DFT results

Crystal	Space group	Theory	Remark	Net magnetic moment [μB/atom]
WGeP	C2/m	r²SCAN	-	0.00
BaZn2GeAs	I4mm	r2SCAN+rVV10	-	0.00
Li<sub>2</sub>Ti<sub>3</sub>O<sub>6</sub>	Cmc2<sub>1</sub>	r2SCAN+U	the magnetic order is undecided	0.18
Cs2AgFeCl6	Fm-3m	r2SCAN+U	-	0.00